Computed values

the MgZn2Se3 (100) surface in I-4m2 (10.1-Å-thick slab) was studied in DFT-LDA (remark: doubtful: it includes the strain energy of another functional's geometry), where its E_surf equals 0.52 J/m^2. Within DFT (PBEsol), the SrMgZnGe2 (100) surface in I-4m2 (6.6-Å-thick slab) is found to have an E_surf of 0.94 J/m^2. the PbCdSn2Te4 (010) surface in C2/m (11.1-Å-thick slab) was studied in N12 (remark: doubtful: it includes the strain energy of another functional's geometry), where its E_surf equals 0.18 J/m^2. Within MS0, the La2Pd2Sn (101) surface in P4/mbm (12.2-Å-thick slab) (remark: doubtful: it includes the strain energy of another functional's geometry) is found to have an E_surf of 1.05 J/m^2. Within DFT (PBEsol), the Sc5AsSe5 (100) surface in C2/m (5.7-Å-thick slab) is found to have an E_surf of 1.41 J/m^2. The (101) surface of BaScP in P4/nmm (7.8 Å film) was studied in DFT-LDA (remark: doubtful: it includes the strain energy of another functional's geometry), where its E_surf equals 1.07 J/m^2. Within PET-OMat-S (machine-learned potential), the (010) surface of SnGe3Se3Te in Cm (6.1 Å film) is found to have an E_surf of 0.33 J/m^2. the MgNi5 (100) surface in Cmmm (10.7-Å-thick slab) was studied in SOGGA (remark: doubtful: it includes the strain energy of another functional's geometry), where its E_surf equals 2.30 J/m^2. Within r2SCAN meta-GGA, the V8Ir (100) surface in I4/mmm (4.4-Å-thick slab) is found to have an E_surf of 3.26 J/m^2. the La4CoBi2 (100) surface in I4/mmm (9.9-Å-thick slab) was studied in DFT (PBEsol), where its E_surf equals 0.78 J/m^2. the PdAg2 (001) surface in Pnma (4.5-Å-thick slab) was studied in SevenNet-l3i5 (machine-learned potential), where its E_surf equals 1.00 J/m^2. the Ti5In2Bi (100) surface in I4/mmm (8.4-Å-thick slab) was studied in PET-OMat-S (machine-learned potential), where its E_surf equals 1.13 J/m^2.